formula  method  interfacial energy σ [J m⁻²]
Pt3Ga/4H-SiC(000-1) stack  r²SCAN  0.28
Ca2In/diamond(001) stack  r²SCAN  3.35